Computed values

Task: estimate the MACE-MPA-0 (machine-learned potential) result for intermetallic MnFe2Ga3 [Cmmm].
Answer: ΔEf -0.12 eV/atom

Q: What does optB88-vdW give for Li2LaAlO4 (lithium lanthanum aluminum oxide) [I-42m] ((110) in-plane biaxial strain of +2.4%)?
A: The E_strain is 6.469 meV per atom and the half-trace of the in-plane stress tensor (compression negative) is 3.533 GPa.

Task: estimate the vdW-DF-C09 result for intermetallic BaAgAl3 [I4mm].
Answer: density of states within about 0.2 eV of the Fermi energy 0.458 states/eV per atom

Q: What does r2SCAN meta-GGA give for Ba2CdTeO6 [R-3] ((0001) in-plane biaxial strain of +2.4%)?
A: The E_strain is 10.79 meV per atom and the half-trace of the in-plane stress tensor (compression negative) is 4.787 GPa.

Task: estimate the r2SCAN+SOC result for Ba2Al6BiSb (barium aluminum bismuth antimonide) [Amm2] (remark: doubtful: it includes the strain energy of another functional's geometry).
Answer: ΔEf -0.27 eV/atom

Task: estimate the PET-OMAD-S (machine-learned potential) result for W3PN2 [R32].
Answer: V/N 11.7 A^3/atom

Q: What does SevenNet-0 (machine-learned potential) give for BaCaSnO4 (barium calcium tin oxide) [Cmcm] (constrained to the BaSrSnO4 lattice) (remark: without LO-TO splitting)?
A: The highest-frequency Γ mode without LO–TO splitting is 700 1/cm.

Task: estimate the rVV10 result for WSeTe [C2/m] (remark: without LO-TO splitting).
Answer: highest-frequency Γ mode without LO–TO splitting 276 1/cm

Task: estimate the DFT (PBEsol) result for PbMgSnTe3 (lead magnesium tin telluride) [Imm2].
Answer: lowest zone-center optical phonon frequency (negative if imaginary) 39.89 1/cm

Task: estimate the HSE06 hybrid DFT result for intermetallic VRhSn [F-43m] (constrained to the TaRhSn lattice).
Answer: calculated electronic band gap 1.36 eV

Q: What does DFT (PBEsol) give for intermetallic ScRhCu2 [P4/mmm]?
A: The elastic Debye temperature θD is 392.5 K.

Task: estimate the r2SCAN meta-GGA result for intermetallic TaPd2In [P4/mmm].
Answer: ΔEf -0.37 eV/atom

Q: What does PBEsol+DMFT give for Hf2Nb2Al3 [P6/mmm] (on the lattice of Hf2Zr2Al3)?
A: The largest screened d-shell local moment in the paramagnetic phase is 0.202 μ_B, the instantaneous d-shell moment (maximum over sites) is 1.780 μ_B and the quasiparticle mass enhancement is 1.108.

Q: What does MACE-MPA-0 (machine-learned potential) give for La2Ni4ZnGe3 (lanthanum nickel zinc germanide) [P-4m2]?
A: The polycrystalline shear modulus in the Voigt-Reuss-Hill approximation is 37.00 GPa, the aggregate Young's modulus Y (VRH) is 97.81 GPa, the elastic stiffness coefficient c11 is 150.4 GPa, the elastic stiffness coefficient c12 is 41.98 GPa, the elastic stiffness coefficient c13 is 77.27 GPa and the elastic stiffness coefficient c33 is 132.3 GPa.

Q: What does HSE06+D3(BJ) give for AuGaTe2 [P1] (-0.5% biaxial strain in the (001) plane)?
A: The calculated electronic band gap is 0.85 eV.

Task: estimate the r2SCAN meta-GGA result for BaCaSe2 [P63/mmc].
Answer: V/N 30.9 A^3/atom